First-principles data

1. gas-phase dissociative electron attachment e⁻ + GaH3(PMe3) → GaH2(PMe3)⁻ + H: B2GP-PLYP-D3(BJ)//ωB97X-D3(BJ) (remark: not checked against measurements) thermochemical threshold at 0 K 2.82 eV
2. bixbyite In2O3 (space group Ia-3), Cr on In's site, charge +1, spin 1, on the In site with 6 O at a mean 2.19 Å, about C2 symmetry, nucleus: In with 6 O at 2.12 to 2.32 Å, 3.37 Å from the atom with the most spin, mean of 2 alike: r2SCAN on HSE06 geometries NQCC of ¹¹⁵In -95.4 MHz, Voronoi spin population of the atom 0.004 electrons
3. gaseous GeMe3(O2CH), name: (formato)trimethylgermane: ωB97X-D3(BJ) centre-to-ligand Ge–C distance 1.936 angstrom, shortest Ge–O bond length (central atom to ligand) 1.857 angstrom, longest center-to-ligand Ge–O distance 2.946 angstrom, smallest ∠(C–Ge–C) 113 deg, largest C–Ge–C bond angle 115 deg, smallest carbon–germanium–oxygen angle 82 deg
4. amorphous indium-gallium oxide (1:5 In:Ga), O atom (bonded to 2 In and 2 Ga; 2.41 Å from the defect) at an O vacancy (charge 0; the missing O was bonded to 1 In and 3 Ga; nearest metals Ga at 1.3 Å, In at 2.2 Å, Ga at 2.4 Å, Ga at 3.0 Å and In at 3.5 Å): r²SCAN (remark: not checked against measurements; a learned potential made the glass; with the core hole its sign may differ) O 1s binding energy shift without final-state effects, relative to the O average in the defect-free film 0.54 eV, initial-state O 1s core-level binding energy shift relative to the same atom in the defect-free structure 0.14 eV
5. hydroxylated α-cristobalite SiO2(101) (single silanols, 4.9 OH/nm²), reaction O-H* + TiF4 → O-TiF3* + HF (first ligand exchange), in-plane supercell area of 1.63 nm²: transition-state theory on HSE06-D3(BJ)//r2SCAN+rVV10 with a ωB97M-V cluster correction (remark: r2SCAN+rVV10 missed its lab check on barriers; the products lie above the transition state) log_10 k(400 °C) for barrier crossing by the adsorbed reactant (k in s⁻¹) 5.6
6. a-WO3 surface (4.1 OH nm⁻²) representing the native oxide of tungsten, dichlorobis(cyclopentadienyl)hafnium adsorbed, A = 1.46 nm² per cell: r2SCAN+rVV10 (remark: not checked against measurements; one patch of a glass that a learned potential made) E_ads of the molecule (negative = bound) -1.01 eV
7. beta-Si3N4 (space group P63/m), interstitial Pt, net spin 1 μB at charge -1 and 0 μB at charge -2: r²SCAN (remark: one charge is never the lowest (negative U); such energies were too low in their lab check) vertical transition energy for radiative electron capture, initial charge state -1 0.84 eV, vertical photoionization energy for electron emission from charge state -2 2.55 eV, vertical emission energy for recombination of a valence band hole with the defect in charge state -2 2.44 eV, E_abs for hole photoemission to the valence band from q = -1 (vertical) 4.14 eV
8. a free-standing (110) film of 8 cation layers cut from monoclinic (P21/c) HfO2, with 2 × (O replaced by 2 F) on each face per 38 Å² cell: r2SCAN+rVV10 (remark: not checked against measurements) average cation Bader charge in cation layer 1 from the surface (averaged over both surfaces) 2.68 e, average cation Bader charge in cation layer 2 from the surface (averaged over both surfaces) 2.67 e, average cation Bader charge in cation layer 3 from the surface (averaged over both surfaces) 2.66 e, average cation Bader charge in cation layer 4 from the surface (averaged over both surfaces) 2.65 e
9. hydroxylated monoclinic ZrO2(-111), with 4.5 bridging OH per nm², reaction MoCl5 → MoCl4* + Cl* at a full inhibitor layer of acetylacetone (enol) (bound by Hacac + OH* → C5H7O2* + H2O; 3.0 per nm²), 1.33 nm² cell, gas at 10 Pa: transition-state theory on rev-vdW-DF2//r2SCAN+rVV10 (remark: not checked against measurements; an unconfirmed saddle; the adsorbed precursor is ionized, so this holds only at about one per cell; the product can fall back, so it assumes a further step that takes 1 s; with estimated vibrations) log10 of the net turnover frequency in s⁻¹ at 250 °C, neglecting competing reactions -19.4, log10 of the net turnover frequency in s⁻¹ at 400 °C, neglecting competing reactions -18.2, log10 of the net turnover frequency in s⁻¹ at 550 °C, neglecting competing reactions -17.4
10. cluster of 5 Bi atoms on the bare (0001) surface of α-Al2O3, most stable cluster geometry obtained, surface reaction not included: rev-vdW-DF2 (remark: the same calculation in r2SCAN+rVV10 missed its lab check) binding energy per atom relative to isolated adatoms (positive = bound) 1.33 eV, reaction energy for cluster(N) → cluster(N−1) + isolated adatom, all adsorbed 0.93 eV, energy released per atom on forming the adsorbed cluster from free gas-phase atoms (positive if exothermic) 2.43 eV, dissociation energy into adsorbed 3-atom and 2-atom clusters 0.97 eV
11. gas-phase dissociative electron attachment e⁻ + Mo(NtBu)F2 → MoF2 + NtBu⁻: PBE0-D3(BJ)//ωB97X-D3(BJ) (remark: not checked against measurements) thermochemical threshold at 0 K 4.57 eV
12. wurtzite Al0.67Sc0.33N with 8.33% Be on the cation sublattice and 8.33% O on the anion sublattice, relaxed lattice parameters and positions (zero stress), one Al28Sc16Be4N44O4 SQS, no configurational averaging: r2SCAN+rVV10 mean Born effective charge of N, ⊥ c -2.72 e, Z*33(N), mean, with axis 3 along c -2.91 e, mean Born effective charge of O, ⊥ c -2.31 e, Z*33(O), mean, with axis 3 along c -2.46 e
13. wurtzite GaN doped with 4.17% B on the cation sites, (0001) film, εxx = εyy = +1%, single SQS cell (Ga46B2N48): r2SCAN+rVV10 density (ρ) 6.024 g/cm^3, effective frequency of polar phonons polarised perpendicular to c 545 cm^-1, effective polar phonon frequency along c 532 cm^-1
14. InGaZnO4 quenched into the amorphous state at 3 K ps⁻¹, In atom (neighbours O at 2.05, 2.10, 2.15, 2.17 and 2.37 Å; nearest metal Ga at 3.03 Å; 4.1 Å from the defect) at an O vacancy holding one H (charge 0; as H on metal; the missing O was bonded to 1 In, 1 Ga and 1 Zn; nearest metals Zn at 1.7 Å, In at 2.0 Å, Ga at 2.4 Å, Ga at 3.4 Å and Ga at 3.6 Å): HSE06 on r2SCAN geometries (remark: a learned potential made the glass; this form is never the stable one in HSE06) s-orbital spin population in the atom's PAW sphere 0.001 electrons, p component of the local spin magnetization in the PAW sphere -0.001 electrons, spin-up minus spin-down d occupation in the atom's PAW sphere 0.000 electrons
15. the gas-phase dissociative electron attachment e⁻ + SnEtCl3 → SnEtCl2⁻ + Cl: B2GP-PLYP-D3(BJ)//ωB97X-D3(BJ) (remark: not checked against measurements) thermochemical threshold at 0 K 0.62 eV
16. cadmoselite (cadmium selenide), Mo interstitial defect: HSE (remark: a lower state may be missing; this method missed its lab check on levels) zero-phonon transition energy for hole capture by the q = +2 defect 0.82 eV, dFC (hole capture, initial charge state +2) 0.82 eV, mean energy of the phonons coupled to hole capture by a centre of charge +2 14 meV, Huang–Rhys factor S (lower bound, hole capture, q = +2) 57.9, classical barrier ΔEb for non-radiative hole capture in the +2 charge state 0.00 eV
17. the reaction CH3Cl* → CH3* + Cl* on Mo/N-terminated β-Mo2N(001): rev-vdW-DF2 (remark: not checked against measurements) reaction energy E_rxn, non-interacting separate adsorbates -1.86 eV
18. the reaction RuCl4* + SiH3* → RuCl3* + SiH3Cl* on Ru(0001): optB88-vdW//rev-vdW-DF2 (remark: the same calculation in rev-vdW-DF2 missed its lab check; only an estimate, as no saddle converged; a reactant or product has no intact minimum; further bonds break past the saddle) activation barrier with respect to the separately adsorbed reactants 1.28 eV
19. the gas-phase dissociative electron attachment e⁻ + POF → PO⁻ + F: CCSD(T)//ωB97X-D3(BJ) (remark: not checked against measurements) thermochemical threshold at 0 K 4.52 eV
20. a-InGaZnO (In:Ga:Zn = 1:1:4), Zn atom (bonded to 4 O; 3.61 Å from the defect) at interstitial H (charge -1; as a hydroxyl; nearest metals Ga at 2.5 Å, Zn at 2.6 Å, Zn at 2.6 Å, In at 2.6 Å and Zn at 2.7 Å): r²SCAN (remark: such values missed their lab check; a learned potential made the glass; it may ionize in a larger cell; metals trap two of the electrons, and in HSE06 such forms are almost never as stable as charge +1) ⁶⁷Zn NMR quadrupolar coupling parameter C_Q 10.9 MHz, EFG asymmetry parameter η 0.75
21. gaseous BiS, name: bismuth monosulfide: ωB97M-V//ωB97X-D3(BJ) (remark: not checked against measurements) ionisation energy (vertical) 7.86 eV, adiabatic ionization energy 7.84 eV, vertical electron affinity EA_v 1.45 eV, adiabatic electron affinity (EA_a) 1.62 eV, vertical photodetachment energy of the anion 1.65 eV
22. polar o-phase ZrO2 (Pca2_1) doped with Ca on 3.12% of cation sites, with 1.56% of the O sites vacant for charge compensation and a further 1.56% vacant uncompensated, relaxed lattice parameters and positions (zero stress), one Zr31CaO62 SQS, no configurational averaging: r2SCAN+rVV10 Born effective charge Z* of Ca (average) 2.62 e, Born effective charge Z* of Zr (average) 5.30 e, Born effective charge Z* of O (average) -2.69 e
23. amorphous In-Ga-Zn oxide (In:Ga:Zn = 1:4:1), O atom (bonded to 1 In and 2 Ga; 3.90 Å from the defect) at an O vacancy (charge 0; the missing O was bonded to 1 In and 2 Ga; nearest metals Ga at 1.6 Å, Ga at 1.7 Å, In at 2.0 Å, Ga at 3.0 Å and Ga at 3.3 Å): HSE06 on r2SCAN geometries (remark: such values missed their lab check; a learned potential made the glass; the sign means little, as η is near 1) C_Q (e²qQ/h) of ¹⁷O -2.36 MHz
24. amorphous LaAlO3, reaction La-O + H2O → La-OH + H-O of one molecule with one La-O bond, at one 2.5 Å bond picked for a low transition state, with the attacked La bonded to 6 O, and the leaving O to 1 Al and 3 La at angles of 91°, 111° and 141° to the bond: PBE0-D3(BJ) on r2SCAN+rVV10 geometries (remark: a learned potential made the glass; the attacked bond doesn't fully break) computed electronic gap of the cell at k = 0 in the transition state (TS) 6.18 eV, computed Γ-point band gap of the product supercell 6.13 eV
25. the reaction 3 Rh(CH2CHCH2)3(g) + 8 SiH3Cl(g) → Rh3Si4(s) + 9 CH3CHCH2(g) + 4 SiCl2(g) + 15/2 H2(g): CCSD(T) with measured sublimation enthalpies and rev-vdW-DF2's formation energy of the solid ΔrH(298 K) -5.99 eV
26. diamond cubic silicon (space group Fd-3m, No. 227), Cu substitutional, lowest-energy configuration for each charge state: HSE (remark: the spin is unsure) hydrostatic strain-induced shift in formation energy for charge state q = 0 at ΔV/V = -1.5% -31 meV, hydrostatic strain-induced shift in formation energy for charge state q = 0 at ΔV/V = +1.5% 25 meV, change in defect formation energy at -2% biaxial strain in the (001) plane, most favorable orientation, charge state 0 -367 meV, change in defect formation energy at +2% biaxial strain in the (001) plane, most favorable orientation, charge state 0 -184 meV, strain-induced shift in formation energy for the lowest-energy defect orientation, uniaxial stress along [110], -1% strain, q = 0 -133 meV
27. amorphous Ga_1Zn_5O_x: TASK (remark: a learned potential made the glass; not checked against measurements) average effective electron mass 0.305 mₑ
28. aqueous-phase attack of the OH⁻ ion that cleaves the Si–N bond of Si(NH2)2F-NH2 (a cluster representing silicon nitride), microsolvated by 3 extra waters, 1 mol/L etchant, associative route: LC-ωPBE-D3(BJ)/SMD//B3LYP-D4 (remark: this method missed its lab check; the change with temperature is unreliable; ωB97M-V's Si-N barriers are far below those from measured etch rates) base-10 logarithm of the per-bond Eyring rate in s⁻¹ at 80 °C and an etchant concentration of 1 mol L⁻¹ 0.6
29. CHOH* dissociation to COH* + H* on Si-terminated IrSi(011) (cell axes ordered b < a < c): r2SCAN+rVV10//rev-vdW-DF2 (remark: not checked against measurements) reaction energy E_rxn, non-interacting separate adsorbates 0.14 eV
30. (110) ZnF2, top Zn atom (originally bonded to 5 F) carrying 1 NMe2 (the surface has 1 F fewer), surface area of 1.65 nm² per cell: r2SCAN+rVV10 Bader charge of the Zn atom 1.39 e, combined Bader charge of the ligands -0.40 e, Δz of the Zn atom (positive outward) 0.09 angstrom, d_min(Zn–surface) 1.99 angstrom, CN of Zn to the surface (remaining bonds, excluding ligands) 4
31. Mn_Si substitutional defect at the (110) twin boundary in MnP-type NiSi, substituted for the most compressed Si atom, one solute atom per 0.68 nm² of grain boundary: r²SCAN (remark: not checked against measurements) E_seg relative to a substitutional site in bulk NiSi (negative if bound) -0.71 eV
32. boron at the coincidence-lattice interface between the (111) face of Ir and the (0001) face of Ti, 16:13 surface-cell matching with a 13.9° twist, titanium strained in plane by 2.7% and 2.7%, one interstitial solute per 1.02 nm² at its most stable site: r²SCAN (remark: not checked against measurements; an idealized interface, with no sites tried inside the Ti; the interface's composition is only metastable) E_seg relative to an interstitial site in bulk Ir (negative if bound) -1.40 eV